Formula; System; Theory; Remark; Lattice relaxation energy in charge state +2, starting from the relaxed structure of charge state +1 [eV]; HR factor, q = +2, starting at the q = +1 geometry; Effective vibrational energy ħΩ of the charge +2 state along the +2/+1 configuration coordinate [meV]; Lattice relaxation energy in charge state +1, starting from the relaxed structure of charge state +2 [eV]; HR factor, q = +1, starting at the q = +2 geometry; Effective vibrational energy ħΩ of the charge +1 state along the +2/+1 configuration coordinate [meV]
4H-SiC; P on the C site paired with a vacancy on the C sublattice, C h site and C k site, spin polarization 1 μB at q=+2, 0 μB at q=+1, metastable atomic arrangement at q=+2; DFT (r2SCAN); such values missed their lab check; 0.55; 13; 39; 0.55; 12; 40